Simulation summary

α-cristobalite SiO2(101) with 4.9 single silanols per nm², band of the C-H stretch of CH bonded to two C and Hf (10 modes per cell) at the reacting site after the step O-H* + HfCp2Cl2 → O-Hf(C5H5)2Cl* + HCl, 1.6 nm² cell by r2SCAN+rVV10 (remark: not checked against measurements; the product may have lower forms) → infrared intensity (per cell, field normal to the surface) 14 km/mol